| Formula | Space group | System | Theory | Result |
|---|---|---|---|---|
| AlGaNAs | P3m1, #156 | +2% biaxial (0001) strain at constant perpendicular cell length | GGA-PBE | mean NN distance 2.119 Å; min. As–1NN distance 2.376 Å; longest As bond length in the first coordination shell 2.541 Å |
| ZrHf4CN4 | Imm2, #44 | -2.4% biaxial (001) strain at constant perpendicular cell length | r²SCAN | mean NN distance 2.216 Å; min. C–1NN distance 2.213 Å; longest C bond length in the first coordination shell 2.268 Å |